Relaxed structures from a DFT study of the gas-phase ligand exchange IrHF5 + SiH4 → IrH2F4 + SiH3F

They can include metastable forms and fragments. Learned potentials proposed many of the starting structures.

The reactants' complex (5 F, 5 H, 1 Ir and 1 Si atoms, quartet), relaxed in ωB97X-D3(BJ):
12
pbc="F F F"
Ir -1.053 -0.605 -1.313
F -2.622 -1.704 -1.242
F 0.029 -1.972 -0.744
F -0.646 -1.024 -3.051
F -1.992 0.856 -1.903
F -1.318 -0.078 0.429
H 0.233 0.329 -1.269
Si 1.471 0.837 1.827
H 1.265 1.526 0.524
H 2.792 1.237 2.373
H 1.446 -0.63 1.602
H 0.394 1.229 2.767
